Computed values

| Compound | Space group | System | Theory | Elastic stiffness coefficient c44 [GPa] | Hill-averaged Poisson ratio | Longitudinal wave speed cL in a polycrystal [km/s] | vt (polycrystal) [km/s] | ΘD (elastic) [K] |
|---|---|---|---|---|---|---|---|---|
| BaSrCd4As4 | P-3m1 | 1 + 1 superlattice | MACE-MPA-0 (machine-learned potential) | 22.69 | 0.283 | 3.737 | 2.056 | 226.3 |